First-principles data

Task: estimate the GGA-PBE result for HfTi3C4 (C2/m, no. 12).
Answer: formation energy -0.88 eV/atom

Q: What does GGA-PBEsol give for Ta2Nb4CN2 (C2, no. 5)?
A: The density of states within about 0.2 eV of the Fermi level is 0.321 states/eV per atom.

Q: What does GGA-PBE give for In2PAs (R3m, no. 160) (+2.4% equibiaxial strain in (11-20), other strain components zero)?
A: The mean in-plane stress, positive in tension is 2.740 GPa.

Task: estimate the rVV10 result for CoAgAl2 (P4/mmm, no. 123) (remark: without LO-TO splitting).
Answer: highest zone-center phonon 341 cm-1

Q: What does GGA-PBE give for InSc5Al2N8 (I-4m2)?
A: The calculated smallest direct gap is 2.418 eV.

Q: What does GW (G0W0 from PBE) give for InAlS3 (Cm) (-3% uniaxial strain along [010], other dimensions held)?
A: The calculated smallest direct gap is 2.632 eV.

Task: estimate the GGA-PBEsol result for Nb2MnCo3 (P6_3/mmc, no. 194).
Answer: magnetic moment 0.26 μB/atom

Task: estimate the DFT-LDA result for SnTiN2 (R-3m) (at 15 GPa).
Answer: volume 10.9 Å³/atom